HSE06 gives the (11-20) surface of KMnSbI6 in P312, No. 149 (t_film = 7.6 Å) a surface energy of 0.05 J/m².
r2SCAN predicts that an Au-on-Cu substitution (AuCu) (14-fold site) in WRuCu2Al6 in C2, No. 5 (substituted fraction x = 1/6) has a density of states within about 0.4 eV of the Fermi level of 0.431 states/eV per atom.
PET-MAD-S 1.6 (machine-learned potential) gives a neutral vacancy on the S sublattice (VS) (site 1 of 4) in Ti3S4Se2 in P3m1, No. 156 (36-atom simulation cell, with respect to the elemental phases) (remark: doubtful: it includes the strain energy of another functional's geometry) a formation energy of 2.60 eV.
rSCAN predicts that the (010) surface of Sc2Zr2O7 in C2/m, No. 12 (t_film = 4.4 Å) has an ionization energy of 6.32 eV.
HSE06 gives Pd5Ge in C2/m, No. 12 a theoretical band gap of 0.00 eV.
LDA gives the (100) surface of BeHg2Te3 in Cmc21, No. 36 (t_film = 6.5 Å) (remark: doubtful: it includes the strain energy of another functional's geometry) a surface energy of 0.34 J/m².
SCAN gives the (110) surface of chalcopyrite AgInSe2 in I-42d (8.6 Å film) an ionization energy of 5.88 eV.
PBEsol gives a neutral Sn-on-Ti antisite in Zr3TiC2Sn2 in P3m1 (32-atom cell) a density of states within about 0.4 eV of the Fermi level of 0.414 states/eV per atom.
HSE06 predicts that MgAg2SnTeSe3 in Cm has a volume of 29.0 Å³ per atom.
LDA predicts that the (100) surface of Pd4AuIn in C2/m, No. 12 (t_film = 16.8 Å) (remark: doubtful) has a density of states within about 0.2 eV of the Fermi level of 0.577 states/eV per atom.
EAM (force field) predicts that the (10-10) surface of NiCu in P63/mmc, No. 194 (t_film = 8.6 Å) has a surface energy of 2.66 J/m².
PBEsol gives a (100) slab of Sc2PdSi2 (ca. 13 Å thick, in the ordered crystal's own setting) a theoretical band gap of 0.00 eV.
PBEsol predicts that a neutral Sc vacancy (5-fold site) in Sc5Fe2Cu in Fmmm (32-atom cell) has a density of states within about 0.4 eV of the Fermi level of 1.109 states/eV per atom, a spin polarisation near the Fermi level of -13.96 %, a net spin moment of the cell of 3.319 μB and a largest spin moment on one atom of 1.153 μB.
LDA predicts that UOs2 in P63/mmc, No. 194 has a density of states within about 0.4 eV of the Fermi level of 1.779 states/eV per atom.
optB88-vdW predicts that a Lu-on-Sc substitution (LuSc) in Sc2SnAs in R-3m, No. 166 (substituted fraction x = 1/14) has a density of states within about 0.4 eV of the Fermi level of 0.391 states/eV per atom.
SG4 gives ScTi7Ni4 in Imma (middle pair) a density of states within about 0.4 eV of the Fermi level of 1.360 states/eV per atom.